Q: What does r²SCAN give for Fe2 Ge2 Mn1 (001) [Pmma] (Ge termination above 2 Fe)?
A: The work function is 4.5 eV.